compound  space group  case  method  lowest optical phonon at the zone centre (negative if imaginary) [cm⁻¹]
ordered Ti0.5Zr0.5Cu  P4mm  at the lattice parameters of HfZrCu2  MACE-MPA-0 (machine-learned potential)  121.2